Computed values

crystal; symmetry; method; remark; energy of mixing ΔE_mix (reference states: SrMg₂ and CaMg₂, both in space group P63/mmc) [meV/atom]
ordered Sr₀.₇₅Ca₀.₂₅Mg₂; P3m1; PBE; doubtful: it includes the strain energy of another functional's geometry; 2.971
ordered Sr₀.₅Ca₀.₅Mg₂; P6₃mc; PBEsol+D3(BJ); doubtful: it includes the strain energy of another functional's geometry; 1.998